Q: What does PET-OMat-S (machine-learned potential) give for monoclinic ordered Sc0.4In0.4Ga0.2N (No. 12)?
A: The bulk modulus is 173 GPa.

Task: estimate the SG4 result for MgHgO2 (R-3m).
Answer: bulk modulus 103 GPa